Simulation summary

According to PBEsol on r2SCAN geometries, vacancy-assisted Zn migration in NiAl (nickel monoaluminide) in Pm-3m, #221 (on Ni's site, paired with a vacancy of Ni) (remark: not checked against measurements) has an E_b(solute–vacancy), with E_b > 0 for attraction of 0.06 eV.
According to optB86b-vdW on r2SCAN geometries, vacancy-assisted Ru migration in TaN (tantalum(III) nitride) in P-6m2, #187 (on Ta's site, paired with a vacancy of Ta) (remark: not checked against measurements) has an E_b(solute–vacancy), with E_b > 0 for attraction of 1.21 eV.
At the RPBE on r2SCAN geometries level, vacancy-assisted Mn migration in WC (tungsten monocarbide) in P-6m2, #187 (on C's site, paired with a vacancy of C) (remark: not checked against measurements) shows an E_b(solute–vacancy), with E_b > 0 for attraction of 0.28 eV.